DFT results

In experiments on Bi2Te3 (R-3m), the ionisation energy is 5.3 eV (photoemission threshold). revPBE+D3(BJ) gives a sheet of Bi₂Te₃ (space group R3̄m, No. 166) (1L) an ionization energy of 5.11 eV.

GGA-PBE predicts that a bromine substitutional on sulfur (site 2 of 2) in KS (space group P6̄2m, No. 189) (dopant: Br, 8.33%) has a length of lattice vector a of 8.496 Å, a length of lattice vector c of 6.173 Å, a mean shortest interatomic distance from the doping site of 3.204 Å and a ΔV_atom/V_atom of 2.968 %.

DFT-LDA gives the NiAs-type CrTe (112̄0) surface (space group P6₃/mmc, No. 194) (t_film = 4.0 Å) (remark: doubtful: it includes the strain energy of another functional's geometry) a specific surface energy of 0.57 J/m^2.

PBE0@PBE predicts that the Sn₂MgO₃ (010) surface (space group P2₁/m, No. 11) (t_film = 8.0 Å) has an electron affinity χ of 2.58 eV.

rev-vdW-DF2 predicts that the Cu₃AgPt₂ (010) surface (space group Amm2, No. 38) (t_film = 7.4 Å) (remark: doubtful) has a mean density of states in a window of roughly ±0.2 eV centred on EF of 0.386 states/eV per atom.

PBE+D3 gives a neutral nitrogen vacancy in ZnLiN (space group F4̄3m, No. 216) (48-atom host supercell, chemical potentials taken from the elemental phases) (remark: doubtful: it includes the strain energy of another functional's geometry) a ΔEf of 3.39 eV.

r²SCAN predicts that PtAuIn4 (space group R-3m) (remark: doubtful: it includes the strain energy of another functional's geometry) has a formation energy of -0.45 eV per atom.

BLYP predicts that an arsenic substitutional on nitrogen (next to 4 Hf and 2 Ti) in TiHfN₂ (space group P4/mmm, No. 123) (dopant: As, 25%) has a mean density of states in a window of roughly ±0.4 eV centred on EF of 0.559 states/eV per atom.

GGA-PBEsol gives a neutral sodium vacancy in anhydrite-type NaO₄Cl (36-atom host supercell, chemical potentials taken from the elemental phases) a ΔEf of 5.51 eV.

r²SCAN predicts that GeSi3 (space group C2/m) has a length of lattice vector a of 7.770 Å, a b of 7.772 Å, a length of lattice vector c of 6.727 Å, a D_calc of 3.141 g/cm3, a ⟨dNN⟩ of 2.365 Å and an angle β between the conventional lattice vectors a and c of 125.2 °.

PW91 predicts that GeSi₄C₅ (space group I4̄m2, No. 119) has a calculated band gap Eg of 1.43 eV.

GGA-PBEsol gives the (010) surface of Co2AgCu (space group Cm) (5.2 Å film) a mean density of states in a window of roughly ±0.2 eV centred on EF of 1.014 states/eV per atom, an electron spin polarization in an energy window around EF of -67.11 % and a maximum spin magnetic moment on a single atom of 1.809 Bohr magnetons.

r2SCAN+D3(BJ) gives a chlorine substitutional on sulfur (site 4 of 5) in Nb₄S₅Se₃ (space group P3m1, No. 156) (dopant: Cl, 20%) a length of lattice vector a of 3.364 Å, a length of lattice vector c of 24.99 Å, an average distance from the dopant site to its 3 nearest neighbors of 2.542 Å and a ΔV_atom/V_atom of -0.403 %.

GGA-PBE gives a neutral B vacancy (site 1 of 3) in LaB12Pb (space group P4/mmm) (28-atom cell) a mean density of states in a window of roughly ±0.4 eV centred on EF of 0.154 states/eV per atom.

When Ga0.5In0.5As (alloy, F-43m) is measured, the band gap is 0.72 eV (polycrystal, 300 K, direct, n = 5e16 to 2.5e18 cm-3, photoconductivity). HSEsol predicts that CuPt-type GaInAs₂ (remark: doubtful: the result may owe much to the strain of another method's geometry) has a calculated lowest direct bandgap of 0.159 eV.

MACE-MPA-0 (machine-learned potential) gives the AgSi₄ (100) surface (space group Fmmm, No. 69) (t_film = 4.9 Å) a specific surface energy of 0.32 J/m^2.

GW (G0W0 from PBE) predicts that SnZrGe₂O₈ (space group P1̄, No. 2) has a calculated band gap Eg of 4.15 eV.

mBJ predicts that a carbon substitutional on nitrogen (site 2 of 8) in Si₅GeN₈ (space group Pm, No. 6) (substitution level 1/16) has a net μ_spin per cell of 1 Bohr magnetons and a maximum spin magnetic moment on a single atom of 0.416 Bohr magnetons.

HSE gives an iodine substitutional on sulfur in HfSSe (space group P3̄m1, No. 164) (substitution level 1/8) (remark: doubtful) a net μ_spin per cell of 0.499 Bohr magnetons and a maximum spin magnetic moment on a single atom of 0.063 Bohr magnetons.

GGA-PBEsol predicts that a zirconium substitutional on hafnium (site 1 of 2) in VHf₃N₄ (space group R3̄m, No. 166) (dopant: Zr, 8.33%) (remark: doubtful: the cells may differ in a second way, such as a distortion that only some of them made, so their differences needn't come from the stated change) has a length of lattice vector a of 3.132 Å, a length of lattice vector c of 30.17 Å, an average distance from the dopant site to its 6 nearest neighbors of 2.259 Å and a ΔV_atom/V_atom of 0.379 %.

In experiments on AlAs (F-43m), the ionisation energy is 6 eV. GGA-PBE gives the AlAs (110) surface (t_film = 6.1 Å) an ionization energy of 5.36 eV.

PET-MAD-S 1.6 (machine-learned potential) predicts that AlGaP₂ (space group P3m1, No. 156) has a volume per atom of 20.4 A^3/atom.

GGA-PBEsol predicts that the (100) surface of Ga2Al3P2As3 (space group Imm2) (6.0 Å film) has an electron affinity χ of 5.14 eV.

HSE predicts that Br substituting for S (site 1 of 3) in a sheet of Mo3SeS5 (20% Br) (remark: doubtful) has a work function of 3.85 eV.

GGA-PBE predicts that the (001) surface of Sc2InN3 (space group Immm) (4.8 Å film) has a ⟨dNN⟩ of 2.250 Å, a vertical distance between the film's topmost and bottommost nuclei of 3.282 Å and a min. internuclear distance of 2.204 Å.

GGA-PBEsol gives the Zn₂HgSeTe₂ (100) surface (space group Imm2, No. 44) (t_film = 8.6 Å) an electron affinity χ of 4.08 eV.

MACE-MPA-0 (machine-learned potential) predicts that a sulfur substitutional on phosphorus in Y₂PCl₃ (space group P4/mmm, No. 123) (substitution level 1/4) has a substitution energy of -1.38 eV.

PBEsol+SOC predicts that the (110) surface of CdO (space group Fm-3m) (5.0 Å film) has a mean density of states in a window of roughly ±0.2 eV centred on EF of 0.367 states/eV per atom.

GGA-PBE gives HfGeSi₂N₄O₂ (space group P1, No. 1) a formation energy of -1.33 eV per atom.

MACE-MPA-0 (machine-learned potential) predicts that TiCrSi2 (space group Imm2) has a volume per atom of 13.1 A^3/atom.

DFT-LDA gives the oP10-FeB₄ (010) surface (t_film = 10.5 Å) (remark: doubtful) a work function of 6.00 eV.

GGA-PBEsol predicts that the (100) surface of monoclinic CoGe (space group C2/m) (17.1 Å film) has a work function of 4.57 eV.